Calculated properties

LaRhIn in P-62m, No. 189, r²SCAN geometry by HSE06 hybrid DFT => product ρλ of resistivity and mean free path (constant mean free path, along a) 23.6 ×10⁻¹⁶ Ω m², product ρλ of resistivity and mean free path (constant mean free path, along c) 12.1 ×10⁻¹⁶ Ω m², product ρλ of resistivity and mean free path (constant mean free path, from the conductivity's mean over directions) 17.9 ×10⁻¹⁶ Ω m²
Ga-Zn-O in the amorphous phase (Ga:Zn at. ratio 1:2), O atom (of those within 4 Å) whose 1s level changes most at an O vacancy holding one H (charge +1) by LAK ΔSCF on r2SCAN geometries (remark: not checked against measurements; a learned potential made the glass; some sites include a lasting rearrangement of the glass) => scatter (1σ) of the core-level O 1s binding-energy shift (over 5 sites) 0.29 eV
C in Fd-3m, No. 227, Ce_C, q = +2, defect density 1×10²⁰ cm⁻³, without phonon-carrier scattering by PBEsol (partly with r2SCAN force constants) + T-matrix and Boltzmann transport (remark: the same calculation in r2SCAN missed its lab check on dopants that give free carriers; from a small supercell, whose images affect the defect strongly) => reduction of the lattice thermal conductivity at 300 K 84 %, added thermal resistivity at 300 K 2.3 m K/kW
a-SiN:H ([H] = 20 at.%, cell composition Si44N62H26), reaction Si-H + CH3OH → Si-OCH3 + H2 of one molecule with one Si-H bond, one bond (1.47 Å) selected as representative, nearest neighbors of the attacked Si: H 1.47 Å, N 1.70 Å, N 1.73 Å, N 1.78 Å, leaving H bonded to 1 Si by PBE0-D3(BJ) on r2SCAN+rVV10 geometries (remark: the glass is a bond-switching model) => calculated gap of the cell at Γ (before the molecule comes) 6.01 eV, calculated gap of the cell at Γ (with the molecule beside it, before it reacts) 5.98 eV, calculated gap of the cell at Γ (at the transition state) 5.90 eV, calculated gap of the cell at Γ (in the product) 6.01 eV
free pair of neutral vanadium and niobium atoms, lowest-lying state found, measured from the free-atom dissociation limit by scalar-relativistic LDA (remark: not checked against measurements) => interaction energy (0.6 Å apart) 890.4 eV, interaction energy (0.7 Å apart) 516.6 eV, interaction energy (0.8 Å apart) 291.9 eV, interaction energy (0.9 Å apart) 165.8 eV, interaction energy (1 Å apart) 94.99 eV, interaction energy (1.1 Å apart) 53.71 eV
ZrO2:Ge in the polar orthorhombic phase at 6.25% cation substitution, the dopants filling adjacent (010) cation planes in turn, mechanically free Zr30Ge2O64 cell, single-domain switching, spacer layers turning polar and polar layers nonpolar by r2SCAN+rVV10 (remark: not checked against measurements; the path passes a structure below both polar states) => switching barrier 4.9 meV per formula unit
B2O3-I by r2SCAN+rVV10//rev-vdW-DF2 (remark: not checked against measurements; has imaginary modes) => harmonic enthalpy of formation at 298 K (from α-boron and O2 gas at 1 bar) -2.537 eV/atom
Ge(110) surface with all other sites capped by H, band of the antisymmetric Si-H stretch of SiH3 bonded to Ge (2 modes per cell) at the reacting site after the step SiH4(g) → SiH3* + H* (at two bonded surface atoms (bare Ge and bare Ge)), 1.4 nm² surface cell by DFT (PBEsol) (remark: the product may have lower forms) => mean length of the stretching bonds 1.499 Å
zinc-blende SiC, Mg_C, 1×10²⁰ cm⁻³ defects in the +4 charge state, Mg displaced on relaxation into an interstitial–vacancy-like pair, without phonon–carrier scattering by r2SCAN + T-matrix and Boltzmann transport (remark: this method missed its lab check on dopants that give free carriers; the defect's scattering is probably a little low; may not be converged in the phonon mesh) => lattice thermal conductivity at 200 K 253 W/(m K), lattice thermal conductivity at 400 K 148 W/(m K), lattice thermal conductivity at 600 K 109 W/(m K)
Si(100)-(2×1):Br with one Br on each dimer atom, etch step (*Si)2SiBr2 → the surface without it + SiBr2(g) (SiBr2 leaving; once the site has reacted with 1 HBr), 1.18 nm² supercell by HSE06-D3(BJ)//r2SCAN+rVV10 (remark: not checked against measurements; includes the strain of a crowded layer) => reaction energy (to the adsorbed products, before desorption) 1.88 eV
amorphous InGaZnO_x (In/Ga/Zn molar ratio 1/1/4), Zn atom (bonded to 5 O at 1.92 to 2.27 Å), melt-quench model no. 3, without defects by r2SCAN meta-GGA (remark: such values missed their lab check; a learned potential made the glass) => quadrupole coupling C_Q of ⁶⁷Zn -16.6 MHz, field-gradient asymmetry η 0.45
a 4-atom Co cluster on bare TiN(111), ending in Ti, lowest heaped or upright form by DFT (PBEsol) (remark: the slab's magnetism may be an artefact; its magnetic state differs between methods) => shortest Co-Co distance within the cluster 2.24 Å, shortest distance to a surface Ti atom 2.34 Å, net Bader charge on the cluster -2.13 e, net Hirshfeld spin moment on the cluster 4.6 μB, adhesion energy against the free cluster frozen in this shape (positive if bound) 10.55 eV
β-Si3N4(0001) with 6.0 NH2 and 6.0 NH per nm², Si atom (in Cl2H2NSi; bonded to N and 2 Cl, and to N of the surface) of the adsorbed product of the step N-SiCl3* + NH3 → N-SiCl2(NH2)* + HCl (earlier: SiCl4 binds at N-H and loses Cl as HCl), coverage 0.67 per nm² by PBEsol ΔSCF on r2SCAN+rVV10 geometries (remark: its lab check passed, but had no case like this; the product may have lower forms) => core-level Si 2p3/2 binding energy (from the vacuum level of the adsorbate-free surface, calibrated to one measured line) 106.25 eV, core-level Si 2p3/2 binding-energy shift (relative to the substrate's own line) 1.70 eV
a shorted capacitor of tetragonal (P4mm) BaTiO3 (001) between SrO-ended SrRuO3(001) electrodes, 17 cation planes thick, ending in TiO2, at -0.6% biaxial strain, cubic perovskite SrRuO3 strained to fit the film, abrupt single-domain model by RPBE on r2SCAN+rVV10 geometries (remark: the same calculation in HSE06 missed its lab check; sensitive to spin; a band edge may be pinned at the Fermi level) => electron barrier (interface that the polarization points away from) 0.97 eV, electron barrier (interface that the polarization points toward) 0.15 eV, hole barrier (interface that the polarization points away from) 0.93 eV, hole barrier (interface that the polarization points toward) 1.75 eV
one Mg atom adsorbed on free-standing monolayer h-BN perforated by a six-atom (one-ring) hole, adsorption site, 66-atom periodic sheet by r2SCAN+rVV10 => highest filled level relative to the vacuum (on the atom's side) -5.28 eV, lowest empty level relative to the vacuum (on the atom's side) -3.29 eV
bare W(110) slab, reaction Mo(NtBu)2(NMe2)2 → Mo(NtBu)2(NMe2)* + NMe2* (Mo(NtBu)2(NMe2)2 = bis(tert-butylimido)bis(dimethylamido)molybdenum) at a full inhibitor layer of acetylacetone (enol) (bound by Hacac → C5H7O2* + ½ H2; 2.7 per nm²), 1.48 nm² surface unit cell, gas-phase pressure of 10 Pa by transition-state theory on r2SCAN+rVV10 (remark: not checked against measurements; from a constrained structure, not a true saddle; with estimated vibrations) => log10 of the prefactor of the reaction from the adsorbed state in s⁻¹ (250 °C) 9.3, log10 of the rate constant of the reaction from the adsorbed state in s⁻¹ (250 °C) -30.5
unsupported 16-cation-layer slab model of the rutile (P42/mnm) TiO2 (001) surface, unpassivated by LDA on r2SCAN+rVV10 geometries (remark: not checked against measurements) => surface energy (mean of both faces) 1.63 J/m2, magnitude of the difference between its faces' vacuum levels 0.01 eV
gas-phase dissociative ionization e⁻ + Al(MeCp)Me → Al(MeCp)⁺ + CH3 + 2 e⁻ by r2SCAN-D4//ωB97X-D3(BJ) (remark: not checked against measurements) => thermochemical threshold energy at 0 K 8.35 eV
bare W(110) versus amorphous Si3N4 with 4.3 NH2 and 4.3 NH per nm², initial uptake of tetrakis(tert-butoxo)hafnium after the inhibitor bis(dimethylamino)dimethylsilane (100 Pa; a layer with a one-molecule gap in each cell wherever it stays), precursor at 10 Pa by transition-state theory on rev-vdW-DF2//r2SCAN+rVV10 (no better than guessing on published processes) (remark: this method missed its lab check on sticking probabilities; first steps on ideal surfaces, not a film's selectivity; one patch of a glass that a learned potential made; the slab has a lower form; this approach missed its lab check on selectivity; uptake on W(110) is rough) => log10 of the uptake rate on W(110) over that on Si3N4 (150 °C) -6.9, log10 of the uptake rate on W(110) over that on Si3N4 (250 °C) -5.6, log10 of the uptake rate on W(110) over that on Si3N4 (350 °C) -4.8
step in which adsorbed Al(C2H5)3Br and adsorbed ScBr2 react to give adsorbed Al(C2H5)2Br and adsorbed Sc(C2H5)Br2 on Al/Sc-terminated Al3Sc(111) by r2SCAN+rVV10//rev-vdW-DF2 (remark: this method puts whole depositions too far uphill) => reaction energy (each species adsorbed separately) -0.81 eV
gas-phase ligand-exchange reaction MoF6 + AlCl3 → MoClF5 + AlCl2F by ωB97M-V//ωB97X-D3(BJ) (ωB97X-V for some structures) (remark: not checked against measurements) => transition-state enthalpy at 298 K (relative to the separated reactants, singlet path, step 1 of 2) -25.1 kJ/mol
amorphous InGaZnO_x (In/Ga/Zn molar ratio 2/1/1), O atom (bonded to 1 In, 1 Ga and 1 Zn; 2.96 Å from the defect) at an O vacancy holding one H (charge +1; as H on metal; the missing O was bonded to 2 In and 2 Zn; nearest metals Zn at 2.0 Å, In at 2.2 Å, In at 2.2 Å, Zn at 2.5 Å and Zn at 3.5 Å) by HSE06 on r2SCAN geometries (remark: such values missed their lab check; a learned potential made the glass) => quadrupole coupling C_Q of ¹⁷O 3.70 MHz
Lu-doped rutile TiO2 with 2 Lu replacing Ti and 1 O vacancy per 16 formula units, lowest-energy configuration in the search, zero-stress geometry, symmetry P1, a ≤ b along the parent rutile axes by PBEsol on r2SCAN+rVV10 geometries (remark: this method missed its lab check; the rutile cell can't hold a distortion that may lower it) => optical permittivity along a 6.27, optical permittivity along b 6.24, optical permittivity along c 7.23
an isolated pair of neutral B and Ca atoms, lowest electronic state found, classical scattering by the repulsive part of the potential, by centre-of-mass energy by scalar-relativistic r2SCAN (remark: not checked against measurements) => momentum-transfer cross section (at 100 eV) 1.99 Å², momentum-transfer cross section (at 300 eV) 1.04 Å², momentum-transfer cross section (at 1000 eV) 0.409 Å², momentum-transfer cross section (at 3000 eV) 0.155 Å²
tetragonal P42/nmc Hf0.5Zr0.5O2 with Al substituting 6.25% of the cation sites and charge-compensating vacancies on 1.56% of the O sites, stress-free, Hf15Zr15Al2O63 SQS supercell, one configuration by r2SCAN+rVV10 (remark: not checked against measurements) => shortest edge of the pseudocubic cell 5.049 Å, middle edge of the pseudocubic cell 5.052 Å, longest edge of the pseudocubic cell 5.183 Å
the reaction TaBr5(g) + 9/4 Si2H6(g) → TaSi2(s) + 5/2 SiBr2(g) + 27/4 H2(g) by RPBE//rev-vdW-DF2 (remark: this method missed its lab check, putting depositions too far uphill) => electronic reaction energy 1.76 eV, reaction free energy with each gas at 1 bar (200 °C) -1.95 eV, reaction free energy with each gas at 1 bar (300 °C) -2.64 eV, reaction free energy with each gas at 1 bar (400 °C) -3.35 eV
scission of SiH4* into SiH3* and H* on the (011) face of PtSi terminated by Si (axes b < a < c) by r2SCAN+rVV10//rev-vdW-DF2 (remark: the same calculation in rev-vdW-DF2 missed its lab check) => activation barrier from the adsorbed reactant 0.30 eV, energy of the transition state relative to the gas-phase reactant 0.06 eV
amorphous In-Zn oxide (In:Zn = 5:1), O atom (bonded to 3 In and 1 Zn; 3.91 Å from the defect) at interstitial H (charge -1; as H on metal; nearest metals In at 1.9 Å, In at 2.0 Å, In at 2.2 Å, In at 3.2 Å and Zn at 3.3 Å) by r2SCAN meta-GGA (remark: such values missed their lab check; a learned potential made the glass; usually not the lowest form at this charge) => quadrupole coupling C_Q of ¹⁷O 5.36 MHz, field-gradient asymmetry η 0.15
otherwise unpassivated GaAs(110) surface, reaction H* + H* → H2(g) (recombinative desorption) at two bonded surface atoms (Ga-H and As-H), 1.35 nm² supercell by RPBE//r2SCAN+rVV10 (remark: r2SCAN+rVV10 missed its lab check on barriers; a higher saddle may lie on the way) => activation barrier 1.28 eV, reverse barrier (from the adsorbed products) 1.37 eV
baddeleyite-type HfO2, C_i, charge -1, spin 1/2, about C1 symmetry, nucleus: Hf with 7 O at 2.05 to 2.24 Å, 4.79 Å from the atom with the most spin by PBEsol on HSE06 geometries (remark: this charge is never the stable one; the isotropic part lacks core polarization) => isotropic ¹⁷⁷Hf hyperfine coupling a 11.8 MHz, axial ¹⁷⁷Hf hyperfine coupling b (A∥ = a + 2b) 1.08 MHz
gaseous Ni(CO)2(NCMe), name: (acetonitrile)dicarbonylnickel by r2SCAN-D4//ωB97X-D3(BJ) (remark: not checked against measurements) => adiabatic electron affinity 0.62 eV, anion vertical detachment energy 1.37 eV
N_O in low-density a-InGaZnO4 (5.24 g/cm³), at the oxygen site bound to gallium at 1.81 and 1.86 Å and to zinc at 2.00 Å before defect formation by HSE06 (relaxed in HSE06) (remark: a learned potential made the glass; not checked against measurements, and a related check on crystals missed; one site in one model; includes a lasting rearrangement of the glass) => effective correlation energy U 1.38 eV